Calculated properties

| Crystal | Symmetry | Case | Method | Result | measured |
|---|---|---|---|---|---|
| MoSi2-type Ti2Pd | I4/mmm | (103) surface | r2SCAN | surface energy 1.92 J/m² | - |
| NaNiAsO4 | R-3 | neutral O vacancy | r2SCAN | change of the net moment by a vacancy 0.00 μB | - |
| scandium indium selenide ScInSe3 | No. 36 | - | the study of doping limits (r²SCAN+rVV10, against HSE06's band edges) | n-type doping limit below the conduction-band bottom -0.29 eV; p-type doping limit above the valence-band top 0.25 eV | - |
| BiBrSe2Sn | No. 12 | - | r²SCAN+rVV10 | bulk modulus 32 GPa | - |
| Pt3Cd2 intermetallic | No. 83 | (111) surface | r2SCAN | surface energy 1.44 J/m² | - |
| CrVO4-type titanium(III) phosphate | No. 63 | - | r²SCAN+U | formation energy -2.88 eV per atom | - |
| cobalt tin telluride Co2Sn3Te3 | No. 148 | - | r2SCAN | formation energy -0.21 eV per atom | - |
| spinel magnesium gallate | - | - | HSE06 | calculated least direct gap 5.15 eV; density 5.22 g/cm³; energy above competing phases 17 meV/atom | density 5.298 g/cm³ (spinel, X-ray density) |
| tungsten silicide WSi | No. 129 | (001) surface | BEEF-vdW, on RPBE's structures | adsorption energy of CO by BEEF-vdW -0.59 eV | - |
| L12 Cu3Au | Pm-3m | - | r2SCAN | formation energy -0.04 eV per atom | formation enthalpy -26.8 kJ/mol (L12) |
| wolframite-type iron(II) tungstate | - | face: (0 1 0), u: Fe 0 | r²SCAN+U with 0 eV on Fe | overpotential of oxygen evolution 0.62 V; free energy of the step from OH to O 1.85 eV; free energy of adsorbed OH 0.30 eV | - |
| TcAl2 intermetallic | No. 63 | - | r2SCAN | volume 14.3 Å³ per atom | - |
| BaGeLi2Te4 | No. 121 | - | r2SCAN | electronic permittivity by r2SCAN 6.51 | - |
| titanium iridium boride Ti2Ir6B | No. 225 | - | r2SCAN | volume 13.7 Å³ per atom | - |
| barium nickel germanide BaNi5Ge3 | No. 63 | - | r2SCAN | formation energy -0.40 eV per atom | - |
| sodium lanthanum titanate | No. 146 | - | HSE06 | volume 11.5 Å³ per atom | - |
| CuZn2AlS4 | I-4 | - | r2SCAN | net magnetic moment 0.00 μB per atom | - |
| calcium iron oxide Ca2Fe7O11 | No. 12 | - | r²SCAN+rVV10 | volume 10.4 Å³ per atom | - |
| ordered Mg0.75Zn0.25Te | No. 31 | (120) surface | r²SCAN+rVV10 | surface energy 0.41 J/m² | - |
| gallium aluminum phosphide GaAl2P3 | No. 156 | - | HSE06 | calculated least direct gap 2.99 eV; calculated band gap with spin-orbit coupling 2.21 eV | - |
| strontium lanthanum gold sulfide SrLaAuS3 | No. 63 | - | r²SCAN+rVV10 | volume 24.2 Å³ per atom | - |
| LiBa8Zn7As8F8 | I-4m2 | - | r²SCANh | calculated band gap 0.00 eV | - |
| actinium aluminum silicide Ac2Al3Si | No. 25 | - | r2SCAN | shear modulus 51 GPa; Young's modulus 123 GPa | - |
| Cd7Sb32Sn16WZn8 | No. 81 | - | r²SCANh | calculated band gap 0.44 eV | - |